First-principles data

Calculations on monoclinic Y5SbSe5 (C2/m) with r2SCAN+rVV10 yield a mean Bader atomic volume of yttrium of 15.8 Å3, a mean Bader atomic volume of antimony of 38.6 Å3 and a mean Bader atomic volume of selenium of 35.3 Å3.